Calculated properties

| crystal | functional | remark | Mn_Cu–V_Cu pair migration barrier along [-111] [eV] | Mn_Cu–V_Cu pair migration barrier along [1-45] [eV] | migration energy of the Mn interstitial or interstitialcy along [-111] [eV] | migration energy of the Mn interstitial or interstitialcy along [1-45] [eV] |
|---|---|---|---|---|---|---|
| Mn diffusing along the Σ7 (321) grain boundary with symmetric tilt about [-111] in face-centred cubic Cu | RPBE | the same calculation in r2SCAN missed its lab check | 0.91 | 0.91 | 1.00 | 1.00 |